* Ir(111)/Pca2_1-Hf0.5Zr0.5O2(111)/Ir(111) junction in short circuit, 6 cation planes thick, ordered alloy, fcc Ir strained to fit the film, abrupt single-domain model, polarization counted from cubic fluorite, with 1/2 F added for each outermost cation at its top interface, polarized away from the top interface, at the interface that the polarization points toward: r²SCAN+rVV10 (remark: not checked against measurements) N_contacts/A for Hf(film)–Ir(electrode) 13.3 per nm², length of the shortest contact between hafnium in the film and iridium in the electrode 2.96 Å, mean separation of film Hf and electrode Ir atoms in contact across the interface 3.29 Å